DFT results

At the HSE level, orthorhombic PdV4 [#69] shows a theoretical band-gap energy of 0.0 eV.
At the AM05 level, tetragonal La2Mg3Ba [#123] (-4.5% uniaxial strain along [110]) shows a theoretical band-gap energy of 0.0 eV.
According to HSE, Ni2TaAl3 [Cmmm] has a theoretical band-gap energy of 0.0 eV.
According to HSE, AlGaSb2O8 [P2] (+0.5% biaxial strain in the (001) plane) has a theoretical band-gap energy of 3.6 eV.